First-principles data

At the LAK on r2SCAN geometries level, a Zn atom (neighbours O at 1.95, 1.97, 2.05 and 2.43 Å; nearest metal Ga at 2.70 Å; 1.87 Å from the defect) at an O vacancy holding one H (charge 0; as H on metal; the missing O was bonded to 2 Ga and 1 Zn; nearest metals Ga at 1.7 Å, Zn at 1.9 Å, Ga at 1.9 Å, Ga at 2.9 Å and Zn at 3.5 Å) in amorphous In-Ga-Zn-O (In:Ga:Zn = 1:3:2) (remark: not checked against measurements; a learned potential made the glass; the isotropic part lacks core polarization; this form is never the stable one in HSE06) shows an isotropic ⁶⁷Zn hyperfine coupling of 156 MHz, a principal ⁶⁷Zn hyperfine value (smallest in size) of 144 MHz, a principal ⁶⁷Zn hyperfine value (middle in size) of 145 MHz and a principal ⁶⁷Zn hyperfine value (largest in size) of 178 MHz.
At the RPBE ΔSCF on r2SCAN+rVV10 geometries level, a Cl atom (bonded to Si, and to Ru of the surface; one of 2 alike) of intact adsorbed SiH2Cl2 on clean RuAl(110) surface (coverage = 1.00/nm2) (remark: its lab check passed, but had no case like this; at best metastable, as a reacted form is lower) shows a core-level Cl 2p3/2 binding energy (from the Fermi level, calibrated to one measured line) of 200.56 eV.